Formula, Space group, System, Functional, Remark, Energy of formation [eV]
CdAt3, C2, "neutral vacancy on the At sublattice (VAt) (site 3 of 4), 32-atom cell, Cd-rich", r²SCAN+D3(BJ), doubtful: it includes the strain energy of another functional's geometry, 1.7
ordered Zr0.25Ti0.75Si0.875Ge0.125, Cm, "neutral vacancy on the Si sublattice (VSi) (site 2 of 5), 32-atom cell, from the pure elements", SevenNet-l3i5 (machine-learned potential), -, 2.1
AlAu4ScMg2, R-3m, "neutral antisite Sc on the Mg sublattice (ScMg), 32-atom cell, from the pure elements", r²SCAN+SOC, doubtful: it includes the strain energy of another functional's geometry, -0.7
cadmium sulfide, R3m, "neutral O in an interstitial position (O_i), 40-atom cell, S-rich", r²SCAN+D3(BJ)-ATM, doubtful: it includes the strain energy of another functional's geometry, 0.2
Ni6In2BiSb, P-6m2, "neutral C interstitial, 30-atom cell, from the pure elements", LDA, doubtful: it includes the strain energy of another functional's geometry, 0.1
Ba3ScTi2O9, P-3m1, "neutral Ti vacancy, 30-atom cell, from the pure elements", r²SCAN+D3(BJ)-ATM, -, 15.4
Pb2CdSe2Te, Immm, "neutral Se-on-Cd antisite, 30-atom cell, from the pure elements", PET-MAD-S 1.6 (machine-learned potential), -, 2.3
HgCa2I4, R-3m, "neutral vacancy on the Hg sublattice (VHg), 28-atom cell, from the pure elements", r²SCAN+rVV10, -, -0.2
AlPtCoMn, F-43m, "neutral antisite Al on the Mn sublattice (AlMn), 32-atom cell, from the pure elements", GGA-PBEsol, -, -1.0
CrCdTlCl6, P312, "neutral vacancy on the Cl sublattice (VCl), 27-atom cell, from the pure elements", GGA-PBEsol, -, 2.3
InGaAlP3, Pm, "neutral In-on-P antisite (next to 1 Al, 1 Ga and 2 In), 24-atom cell, from the pure elements", HSE, doubtful: it includes the strain energy of another functional's geometry, 3.6
ScV2Ga4, I4/mmm, "neutral Ga-on-Sc antisite, 28-atom cell, from the pure elements", PET-OMat-S (machine-learned potential), -, 2.7
Ga2Ni9Mo, P4/mmm, "neutral vacancy on the Ga sublattice (VGa), 48-atom cell, from the pure elements", HSE, doubtful: it includes the strain energy of another functional's geometry, 3.6
SnGe5, Pmm2, "neutral vacancy on the Sn sublattice (VSn), 24-atom cell, Sn-rich", r²SCAN, -, 2.7
Al4Pd3Y2Mg, P-4m2, "neutral vacancy on the Al sublattice (VAl) (site 1 of 3), 30-atom cell, from the pure elements", PET-OMat-S (machine-learned potential), -, 1.7
Zn2Cd5S7, Cm, "neutral vacancy on the S sublattice (VS) (site 4 of 7), 28-atom cell, from the pure elements", GGA-PBEsol, doubtful: it relaxed to a cell whose proportions differ from the given one's by over 8%, 2.6